Calculated properties

When Ba6Mo5AsO24 [P-1, no. 2] is calculated with r2SCAN, the atomic volume is 16.7 Å³ per atom. We ran r2SCAN on an interstitial H atom (H_{i}) in Ti9N10 [P-4, no. 81] and found that its E_b of one added H atom is 0.94 eV, its V(host + one H atom) − V(host) is -0.5 Å^3 and its ΔM_tot of the cell on adding one H atom is 0.00 μ_B. We ran HSE06 on Li2BeMo2Si3N8 [P63/mmc, no. 194] and found that its calculated bandgap energy is 2.17 eV. When CsLu3Zr2N6 [P-3m1, no. 164] is calculated with r2SCAN, the net magnetization is 0.00 μB/atom. We ran r2SCAN on Cu7NiO4 [R-3m] and found that its mass density is 6.27 g/cm3, its energy relative to the most stable decomposition products is 125 meV/atom and its E_coh is 4.06 eV/atom. We ran DD-r²SCANH on Al4O2(BO4)(BO3) [Cmc21, no. 36] and found that its calculated bandgap energy is 8.99 eV. We ran r2SCAN on Ba4Zr27InPb4 [P4/mmm] and found that its atomic volume is 26.9 Å³ per atom. We ran r2SCAN on gamma-TiCu and found that its bulk modulus is 145 GPa. When the (001) surface of Hf5Au4 [I4/mmm] is calculated with r2SCAN, the surface energy σ is 1.39 J m-2. We ran r2SCAN on Y3Hf2N5 [C2/m, no. 12] and found that its ΔH_f is -1.98 eV/atom. We ran r2SCAN on a neutral vacant Be site (Va_{Be}) in BaBeTe2 [I-42d, no. 122] and found that its net moment change per monovacancy (ΔM_vac) is 0.00 μ_B. We ran HSE06 on Bi2Te3 (bismuth telluride) [C2/m, no. 12] and found that its calculated bandgap energy is 0.54 eV. As measured, Bi2Te3 (R-3m) has a band gap of 0.15 eV (300 K).